Calculated properties

r²SCAN gives the Ru_{V} defect in zircon-type LuVO4 (1 out of 6) an energy of substitution of 7.5 eV.
HSE06 gives the neutral V_{Te} defect (site 1 of 4) in CdHg5Se2Te4 (Cm, monoclinic) (simulation box of 36 atoms) a theoretical width of the largest electronic gap close to EF of 0.657 eV and a theoretical electronic gap between occupied and empty levels of 0.657 eV.